DFT results

tetragonal ZrTiO₄ (zirconium titanate) [#109], V(O)⁰ defect (next to 2 Ti and 1 Zr), vs. pure elements, 36 atoms/cell; SevenNet-l3i5 (machine-learned potential); E_form: 4.79 eV
monoclinic Ag₂In₂S₃Se [#5], Al(In) defect, 1-in-12 replacement; DD-RSH-CAM; calculated max. energy gap near EF: 1.848 eV; calculated E_LUMO − E_HOMO: 1.848 eV
monoclinic Mg₂ScZn₉ [#12], Sc(Mg)⁰ defect, 36-atom simulation cell; r²SCAN+D3(BJ); electronic DOS in a window of about ±0.4 eV centered on the Fermi energy: 0.312 states/eV per atom
orthorhombic LuSBr [#59], I(S) defect, 1-in-8 replacement; r²SCAN+D3(BJ); substitution energy E_sub: 2.66 eV
CoIn8 [P-62m]; r2SCAN; formation energy from the elements: 0.04 eV atom⁻¹
tetragonal UReO₆ [#123]; HSE06; calculated bandgap: 0.00 eV
tetragonal V₄Fe₅Al [#123], (110) face, film 6.0 angstroms in thickness; r2SCAN (remark: doubtful); average nearest-neighbor distance: 2.466 Å; slab thickness between the outermost nuclei: 4.510 Å; minimum atomic pair distance r_min: 2.436 Å
hexagonal zirconium(II) oxide, Ag(Zr) defect (6-fold site), 1-in-18 replacement; SevenNet-0 (machine-learned potential); substitution energy E_sub: 2.42 eV
trigonal Mo₇RuN₈ [#156], F(N) defect (site 4 of 4), 1-in-16 replacement; OFR2; electronic DOS in a window of about ±0.4 eV centered on the Fermi energy: 0.410 states/eV per atom
NdIrP [I41md], (110) surface, 4.3 Å film; MACE-MPA-0 (machine-learned potential); surface energy per unit area: 1.24 J/m2
tetragonal Ti₅TaCo₄ [#123], (110) face, film 4.2 angstroms in thickness; PBEsol; surface energy per unit area: 2.06 J/m2
trigonal YbPdTl [#157]; r²SCAN+SOC (remark: doubtful: the average over energy may be far from the value at the Fermi level itself, and can even change the other way); electronic DOS in a window of about ±0.4 eV centered on the Fermi energy: 3.243 states/eV per atom
orthorhombic Hf₂Zn₂Ga [#65]; r²SCAN+SOC; electronic DOS in a window of about ±0.2 eV centered on the Fermi energy: 0.410 states/eV per atom
monoclinic Ti₂CrN₃ [#12]; AM05; electronic DOS in a window of about ±0.4 eV centered on the Fermi energy: 0.466 states/eV per atom; spin polarization ratio near the Fermi energy: -8.92 %; max. atomic spin moment ms: 1.930 μB
trigonal Ta₃TiV₂C₆ [#156], Ge(C) defect (site 2 of 6), 1-in-24 replacement; optB86b-vdW (remark: doubtful: the cells may differ in a second way, such as a distortion that only some of them made, so their differences needn't come from the stated change); electronic DOS in a window of about ±0.4 eV centered on the Fermi energy: 0.393 states/eV per atom
Sr2CuO3 [Immm], P substituting for O (next to 2 Cu), 1 in 15; BLYP; electronic DOS in a window of about ±0.4 eV centered on the Fermi energy: 0.209 states/eV per atom
monoclinic AgZnGaSe₃ [#8], (010) face, film 10.0 angstroms in thickness; r2SCAN; calculated bandgap: 1.75 eV
Sc6Se5S [C2/m]; r²SCAN+D3(BJ); formation energy from the elements: -1.96 eV atom⁻¹
Ga3P2As [C2/m], (100) surface, 11.8 Å film; HISS+SOC; E_vac − E_CBM: 3.78 eV
orthorhombic Mg₂Zn₃SSe₄ [#44], (010) face, film 8.1 angstroms in thickness; r2SCAN; VBM depth below vacuum: 6.15 eV
Sr2AgPdNi4Au4 [C2]; MACE-MPA-0 (machine-learned potential); polycrystalline transverse sound velocity: 1.801 km s⁻¹; ΘD (elastic): 225.9 K
tetragonal Y₃Fe₄B₄C₃ [#139]; PBEsol; formation energy from the elements: -0.40 eV atom⁻¹
tetragonal Ba₂MoO₄ [#139], (001) face, film 13.5 angstroms in thickness; CHGNet 0.3.0 (machine-learned potential); surface energy per unit area: 0.24 J/m2
orthorhombic In₂Ga₃AsSb₄ [#44], (100) face, film 8.7 angstroms in thickness; PBEsol; E_vac − E_CBM: 3.98 eV